Calculated properties

Q: What does HSE06 ΔSCF on r2SCAN+rVV10 geometries give for a surface C atom (bonded to 3 H, and to C of the adsorbate; 0.1 Å above the adsorbate-free surface's top heavy atom) beside reacted CF3COOH (turned into C3H4F3O2 (with CH3 from the slab, on Si)) on OSiMe3- and OH-terminated amorphous SiO₂ (2.1 and 2.1 per nm², respectively) (coverage 0.69 per nm²) (remark: its lab check passed, but had no case like this; one small patch, and a learned potential made the glass; the surface is metastable, as it has a lower form; other products may be lower)?
A: The C 1s binding energy (referenced to the vacuum level of the adsorbate-free surface, calibrated to one measured line) is 289.95 eV.

Q: What does HSE06 give for Zr replacing Ge (Zr_Ge) in ordered GeSe₀.₂₅S₀.₇₅ in P-1 (an ordered alloy, on the 2i site with 2 S + 1 Se neighbours at a mean 2.48 Å)?
A: The shortest Zr–S separation, defect charge +2 is 2.56 Å, the off-center displacement of Zr (charge state +2) is 0.46 Å, the shortest Zr–S separation, defect charge +1 is 2.60 Å, the off-center displacement of Zr (charge state +1) is 0.41 Å, the shortest Zr–S separation, defect charge 0 is 2.58 Å and the off-center displacement of Zr (charge state 0) is 0.48 Å.